First-principles data

| Formula | Case | Theory | Remark | Result |
|---|---|---|---|---|
| bare (110) face of tungsten | reaction [C4H9S]* + Hf(NEtMe)4 → NEtMe* + [C4H9S]Hf(NEtMe)3 (Hf(NEtMe)4 = tetrakis(ethylmethylamido)hafnium) at a full inhibitor layer of butanethiol (bound by BuSH → C4H9S* + ½ H2; 6.1 per nm²), less one molecule per cell,, lateral cell area: 1.48 nm² | optB88-vdW//r²SCAN+rVV10 | not checked against measurements; from a constrained structure, not a true saddle; the reference layer relaxed to a lower form | apparent barrier (transition state vs. separated reactants) 7.12 eV; barrier height measured from the adsorbed state 8.08 eV |
| α-cristobalite SiO2(101) slab terminated by single silanols at a coverage of 4.9 nm⁻² | reaction O-H* + MoCl5 → O-MoCl4* + HCl at a full inhibitor layer of (dimethylamino)trimethylsilane (bound by SiMe3(NMe2) + H* → SiC3H9* + C2H7N; 2.5 per nm²), less one molecule per cell,, lateral cell area: 1.63 nm² | rev-vdW-DF2//r²SCAN+rVV10 | not checked against measurements; an unconfirmed saddle | apparent barrier (transition state vs. separated reactants) -0.06 eV; barrier height measured from the adsorbed state 0.62 eV; TS energy on the inhibited surface relative to that on the uninhibited surface, each at its best site 0.75 eV |
| a-Si3N4 slab terminated by NH2 (4.3 nm⁻²) and NH (4.3 nm⁻²) | reaction Mo(CO)6 → MoC6O6(NH2)* (in which the surface's Si-N bond parts, with what it took from the surface in brackets) at a full inhibitor layer of octylphosphonic acid (bound by OctPO3H2 + NH2* → PC8H18O3* + NH3; 4.3 per nm²), less one molecule per cell,, lateral cell area: 1.16 nm² | r²SCAN+rVV10 | not checked against measurements; from a constrained structure, not a true saddle; its edge-sharing tetrahedra may be unusually reactive; one patch of a glass that a learned potential made; the reference layer relaxed to a lower form; the slab has a lower form | apparent barrier (transition state vs. separated reactants) 3.87 eV; barrier height measured from the adsorbed state 4.36 eV; TS energy on the inhibited surface relative to that on the uninhibited surface, each at its best site 2.87 eV |
| clean (100)-oriented TiN surface | reaction [C5H8N]* + Ru(EtCp)2 → EtCp* + [C5H8N]Ru(EtCp)* (Ru(EtCp)2 = bis(ethylcyclopentadienyl)ruthenium) at a full inhibitor layer of pentanenitrile (bound by BuCN → C5H8N* + ½ H2; 2.8 per nm²), less one molecule per cell,, lateral cell area: 1.78 nm² | optB88-vdW//r²SCAN+rVV10 | not checked against measurements; from a constrained structure, not a true saddle; its electronic state is in doubt; the constraint may raise the top | apparent barrier (transition state vs. separated reactants) 1.36 eV; barrier height measured from the adsorbed state 2.97 eV |
| disordered RuO2 layer on Ru(0001), with 3.8 OH per nm² (a model of ruthenium's native oxide) | reaction MoCl5 → MoCl4* + Cl* at a full inhibitor layer of butanethiol (bound by BuSH + OH* → C4H9S* + H2O; 3.8 per nm²), less one molecule per cell,, 1.57 nm² cell | optB88-vdW//r²SCAN+rVV10 | not checked against measurements; from a constrained structure, not a true saddle; its electronic state is in doubt; one patch of a glass that a learned potential made; the reference layer relaxed to a lower form; the top may be a constrained point on the way into the layer | apparent barrier (transition state vs. separated reactants) -0.93 eV; TS energy on the inhibited surface relative to that on the uninhibited surface, each at its best site 1.06 eV |
| Ru(0001)-(2×2)-O (0.25 ML, hcp sites) | reaction HfCp(NMe2)3 → Hf(NMe2)3* + C5H5* (HfCp(NMe2)3 = (cyclopentadienyl)tris(dimethylamido)hafnium), lateral cell area: 1.01 nm² | optB88-vdW//r²SCAN+rVV10 | r2SCAN+rVV10 missed its lab check on barriers; from a constrained structure, not a true saddle | apparent barrier (transition state vs. separated reactants) -1.49 eV |
| Mo(110), with half a layer of O in threefold hollows (2×1) | reaction [C6H6N]* + HfCl4 → Cl* + [C6H6N]HfCl3* at a full inhibitor layer of aniline (bound by aniline → C6H6N* + ½ H2; 3.9 per nm²), 1.82 nm² cell | optB88-vdW//r²SCAN+rVV10 | not checked against measurements; the top may be a constrained point on the way into the layer | apparent barrier (transition state vs. separated reactants) 0.69 eV |
| Si0.5Ge0.5(100)-(2×1) slab with one H adsorbed on each atom of the surface dimers | reaction Si-H* + RuO4 → Si-(RuO4·H)*, lateral cell area: 1.22 nm² | r²SCAN+rVV10 | this method missed its lab check on barriers; one random arrangement of the alloy | apparent barrier (transition state vs. separated reactants) -0.34 eV |
| amorphous Al2O3 with 7.2 OH per nm² | reaction O-H* + MoCl5 → O-MoCl4* + HCl at a full inhibitor layer of 1,2-ethanedithiol (bound by ethanedithiol + OH* → C2H5S2* + H2O; 2.7 per nm²), 1.11 nm² cell | HSE06-D3(BJ)//r²SCAN+rVV10 | not checked against measurements; an unconfirmed saddle; one patch of a glass that a learned potential made; the slab has a lower form | apparent barrier (transition state vs. separated reactants) 0.34 eV; barrier height measured from the adsorbed state 1.83 eV; TS energy on the inhibited surface relative to that on the uninhibited surface, each at its best site 1.79 eV |
| silicon (100)-(2×1) surface in which every dimer carries one NH2 group and one hydrogen atom (NH2 always on the same side of the row) | reaction Ru(tmm)(CO)3 → Ru(tmm)(CO)2* + CO (Ru(tmm)(CO)3 = tricarbonyl(trimethylenemethane)ruthenium) at a full inhibitor layer of butanethiol (bound by BuSH + NH2* → C4H9S* + NH3; 3.4 per nm²), less one molecule per cell,, lateral cell area: 1.18 nm² | HSE06-D3(BJ)//r²SCAN+rVV10 | not checked against measurements; an unconfirmed saddle | apparent barrier (transition state vs. separated reactants) 1.32 eV; barrier height measured from the adsorbed state 1.92 eV; TS energy on the inhibited surface relative to that on the uninhibited surface, each at its best site 0.12 eV |
| amorphous HfO2 film surface with an areal OH density of 6.7/nm² | reaction O-H* + HfCp(OMe)3 → O-Hf(C5H5)(OMe)2* + MeOH (HfCp(OMe)3 = (cyclopentadienyl)trimethoxohafnium) at a full inhibitor layer of butanethiol (bound by BuSH + OH* → C4H9S* + H2O; 3.3 per nm²), lateral cell area: 1.19 nm² | HSE06-D3(BJ)//r²SCAN+rVV10 | not checked against measurements; a surface atom is drawn up, over an unknown barrier; an unconfirmed saddle; one patch of a glass that a learned potential made | apparent barrier (transition state vs. separated reactants) 0.27 eV; barrier height measured from the adsorbed state 1.04 eV; TS energy on the inhibited surface relative to that on the uninhibited surface, each at its best site 2.20 eV |
| clean (111) face of CoSi2 exposing a Si-Co-Si triple layer | reaction Hf(NMe2)4 → Hf(NMe2)3* + NMe2* (Hf(NMe2)4 = tetrakis(dimethylamido)hafnium) at a full inhibitor layer of aniline (bound by aniline → C6H6N* + H*; 3.6 per nm²), lateral cell area: 1.10 nm² | optB88-vdW//r²SCAN+rVV10 | not checked against measurements; a surface atom is drawn up, over an unknown barrier; from a constrained structure, not a true saddle | apparent barrier (transition state vs. separated reactants) 2.70 eV; barrier height measured from the adsorbed state 3.70 eV; TS energy on the inhibited surface relative to that on the uninhibited surface, each at its best site 5.21 eV |
| bare (111) face of copper | reaction HfCp(NMe2)3 → C11H22HfN3* + H* (by C-H scission; HfCp(NMe2)3 = (cyclopentadienyl)tris(dimethylamido)hafnium) at a full inhibitor layer of butanoic acid (bound by nPrCOOH → C4H7O2* + ½ H2; 6.1 per nm²), less one molecule per cell,, lateral cell area: 1.48 nm² | rev-vdW-DF2//r²SCAN+rVV10 | not checked against measurements; a higher saddle may lie on the way; an unconfirmed saddle; the inhibitors move aside, over an unknown barrier | apparent barrier (transition state vs. separated reactants) 2.60 eV; barrier height measured from the adsorbed state 3.12 eV; TS energy on the inhibited surface relative to that on the uninhibited surface, each at its best site 2.94 eV |
| pristine C54-TiSi2(001) | reaction Ru(C6H6)(chd) → C12H13Ru* + H* (by C-H scission; Ru(C6H6)(chd) = (benzene)(1,3-cyclohexadiene)ruthenium), lateral cell area: 1.57 nm² | r²SCAN+rVV10 | this method missed its lab check on barriers; a higher saddle may lie on the way; the slab has a lower form | apparent barrier (transition state vs. separated reactants) -2.54 eV |
| hexagonal-phase La2O3(0001) hydroxylated to 10.0 OH groups/nm² | reaction [C6H6N]* + MoCl5 → Cl* + [C6H6N]MoCl4 at a full inhibitor layer of aniline (bound by aniline + OH* → C6H6N* + H2O; 3.3 per nm²), less one molecule per cell,, lateral cell area: 1.20 nm² | optB88-vdW//r²SCAN+rVV10 | not checked against measurements; the slab has a lower form; the surface has many forms, and lower ones may exist | apparent barrier (transition state vs. separated reactants) -1.24 eV; ΔE, separated reactants → separated products -1.24 eV |
| amorphous Ta2O5 (4.7 OH per nm²) after chemisorption of (ethylcyclopentadienyl)(dimethylpentadienyl)ruthenium as O-Ru(EtCp)* at O-H* sites with release of Hdmpd | reaction Ru(EtCp)* + H2 → RuH(EtCp)* + H* (with that H on an atom that held the fragment), lateral cell area: 1.27 nm² | ωB97M-V//r²SCAN+rVV10 | not checked against measurements; one patch of a glass that a learned potential made; the precursor's own reaction is doubtful; the slab has a lower form | apparent barrier (transition state vs. separated reactants) 0.77 eV; reaction energy with the products still adsorbed, referenced to the separated reactants 0.09 eV |
| wurtzite-phase ZnO(0001) hydroxylated to a coverage of 5.6 bridge-bonded OH per nm² | reaction Hf(NMe2)4 → Hf(NMe2)3* + NMe2* (Hf(NMe2)4 = tetrakis(dimethylamido)hafnium) at a full inhibitor layer of butanethiol (bound by BuSH + OH* → C4H9S* + H2O; 5.5 per nm²), lateral cell area: 1.44 nm² | r²SCAN+rVV10 | not checked against measurements; from a constrained structure, not a true saddle; the polar slab has an unscreened field | apparent barrier (transition state vs. separated reactants) 9.17 eV; barrier height measured from the adsorbed state 9.73 eV; TS energy on the inhibited surface relative to that on the uninhibited surface, each at its best site 12.19 eV |
| bare (111) face of platinum | reaction [C2H3O2]* + MoO2Cl2 → Cl* + [C2H3O2]MoO2Cl* at a full inhibitor layer of acetic acid (bound by AcOH → C2H3O2* + ½ H2; 7.2 per nm²), lateral cell area: 1.67 nm² | r²SCAN+rVV10 | not checked against measurements | apparent barrier (transition state vs. separated reactants) 0.95 eV; barrier height measured from the adsorbed state 1.57 eV |
| Co native oxide surface model: wurtzite CoO(0001), 5.7 OH/nm², all bridging | reaction O-H* + MoO2Cl2 → O-MoO2Cl* + HCl at a full inhibitor layer of 3-hexyne (bound by hexyne + H* → C6H11*; 2.8 per nm²), lateral cell area: 1.40 nm² | rev-vdW-DF2//r²SCAN+rVV10 | not checked against measurements; a higher saddle may lie on the way; an unconfirmed saddle; this method nearly closes the oxide's gap | apparent barrier (transition state vs. separated reactants) 0.78 eV; barrier height measured from the adsorbed state 1.26 eV; TS energy on the inhibited surface relative to that on the uninhibited surface, each at its best site 2.04 eV |
| bare cubic TaN(100), distorted | reaction HfCl4 → HfCl4* (between the inhibitors) at a full inhibitor layer of 3-hexyne (bound by hexyne → C6H9* + ½ H2; 3.2 per nm²), less one molecule per cell,, 1.54 nm² cell | optB88-vdW//r²SCAN+rVV10 | not checked against measurements; its electronic state is in doubt; the ideal slab's distortion is peculiar to this cell; the top may be a constrained point on the way into the layer | apparent barrier (transition state vs. separated reactants) -0.41 eV; barrier height measured from the adsorbed state 0.74 eV |